r2SCAN+rVV10 predicts that Dy1 In1 Ni2 in Pmma, #51 has an energy width of the hyperbolic regime of 0.00 eV, a chroma C* of 2, a lightness index L* of 79, a CIE a* of 1, a b* color value (+ yellow, − blue) of 2 and a minimum plasma frequency over polarization directions of 3.60 eV. hybrid DFT (HSE06) gives magnesium cobalt tantalum oxide (Mg$_2$CoTa$_2$O$_8$) in C2/c a calculated bandgap of 4.3 eV. DFT (r2SCAN) gives the (112) CrB-type HfAl surface a surface energy γ of 2.0 J/m². an optimally tuned hybrid (PBE-based) predicts that magnesium indium fluoride (MgInF$_5$) in C2/c has a SR exact-exchange weight from optimal tuning of 44.1 % and a quadratic spread of the Wannier function used to tune the functional of 0.61 Å².